DFT results

- orthorhombic Cs₆SCl₂ (space group Pnnm, orthorhombic): r2SCAN+rVV10 states at the Fermi level per eV per atom of its element (S 3p) 0.030, states at the Fermi level per eV per atom of its element (Cl 3p) 0.011
- trigonal SrMg₂P₂ (space group P3̄m1, trigonal): DFT-r2SCAN mean Bader charge (Sr) 1.45 e, mean Bader charge (Mg) 1.61 e, mean Bader charge (P) -2.33 e
- C12H11N3O3 (space group P-1): r2SCAN + SOC valence spin splitting 0.00 meV, valence spin splitting coefficient α 0.00 eV Å, conduction spin splitting 0.00 meV, conduction spin splitting coefficient α 0.00 eV Å
- rhombohedral iridium sesquiselenide (Ir₂Se₃) (space group R3̄c, rhombohedral): DFT-r2SCAN gap slope with pressure -2.0 meV/GPa, computed gap slope with log volume 0.30 eV, computed least direct gap slope with log volume -0.90 eV, hydrostatic bulk modulus 148 GPa
- tetragonal ordered Mg₂.₅Zn₀.₅Ga₂ (space group P4/mmm, tetragonal): DFT-r2SCAN formation energy -0.1 eV per atom
- Ac4Ni3FeO12 (space group P-1): r2SCAN+U formation energy -2.6 eV per atom
- trigonal Pm₆ZnSi₂S₁₄ (space group P3, trigonal): r2SCAN shifted to the HSE06 gap refractive index at long wavelengths 2.53, electronic permittivity 6.41, refractive index at 589 nm 2.68, birefringence at long wavelengths 0.014, birefringence at 589 nm 0.020, Abbe number 14
- AlWO4 (space group C2/m): r2SCAN+U electrons per atom (filled shells, Al 3p) 0.6, band centre from the valence band top (filled shells, Al 3p) -5.25 eV, electrons per atom (filled shells, W 5d) 3.3, band centre from the valence band top (filled shells, W 5d) -4.23 eV, electrons per atom (filled shells, O 2p) 5.0, band centre from the valence band top (filled shells, O 2p) -3.82 eV
- CrXeF6 (space group P21/c): DFT-HSE06 sizes of the largest moments within atomic spheres (Cr) 1.57 μB
- tetragonal SrPd₂AuGe (space group P4/nmm, tetragonal): DFT-r2SCAN absorption of a small sphere in water (400 to 700 nm) 21 μm²/μm³, absorption of a small sphere in water (700 to 1350 nm) 5.6 μm²/μm³
- D023 ZrAl3 (space group I4/mmm): DFT-r2SCAN absorption of a small sphere in water (400 to 700 nm) 11 μm²/μm³, absorption of a small sphere in water (700 to 1350 nm) 4.1 μm²/μm³
- tetragonal Mg₂Ag₉Ga (space group P4/mmm, tetragonal): DFT-r2SCAN reflectance (450 nm) 53 %, reflectance (550 nm) 77 %, reflectance (633 nm) 88 %, reflectance (650 nm) 89 %